1. La2Al4Si4ON (P4/mmm): GGA-PBEsol density of states within about 0.4 eV of the Fermi energy 0.463 states/eV per atom
2. Mg2PbCl6 (P-31m), +1.5% biaxial strain in the (0001) plane: HSE lattice strain perpendicular to the (0001) planes -1.811 %
3. InGaS2 (P3m1): r²SCAN+D3(BJ) elastic tensor component C13 10.60 GPa, elastic tensor component C33 37.61 GPa, elastic tensor component C44 9.55 GPa, Voigt-Reuss-Hill Poisson ratio ν_VRH 0.260
4. Ni5Ag2Sn (I4/mmm): HSE mean atomic volume 13 Å³/atom
5. Ba3HfZr2Sb6 (C2/m): r²SCAN+SOC mean atomic volume 33 Å³/atom
6. Ba3SiO (Imma): SG4 mean atomic volume 29 Å³/atom
7. InScZnO4 (R3m), -2% biaxial strain in the (0001) plane: r²SCAN a-axis length 3.344 Å, unit-cell edge length c 26.88 Å, D_calc 5.536 g/cm^3, average nearest-neighbor distance ⟨dNN⟩ 2.019 Å, min. Zn–1NN distance 1.969 Å, longest Zn bond length in the first coordination shell 2.018 Å
8. Y2Nb2CSi2 (C2/m): r²SCAN D_calc 5.439 g/cm^3, average nearest-neighbor distance ⟨dNN⟩ 2.343 Å, a-axis length 11.46 Å, lattice parameter b 3.892 Å, unit-cell edge length c 7.222 Å, β (conventional cell) 125.1 °
9. MnCo2PtNi4 (P4/mmm): SevenNet-0 (machine-learned potential) incompressibility 214 GPa
10. pyrochlore Lu2Pt2O7, -3.6% biaxial strain in the (111) plane, other dimensions held: GGA-PBEsol computed minimum direct band gap 2.150 eV
11. MoReS4, two-dimensional crystal, +4.5% biaxial strain in its plane: r²SCAN+SOC density of states within about 0.2 eV of the Fermi energy 0.346 states/eV per atom
12. Ba4Cu2Au (P1), Cm order: r²SCAN+D4 (remark: doubtful: it includes the strain energy of another functional's geometry) ΔE vs. C2/m order -15.94 meV atom⁻¹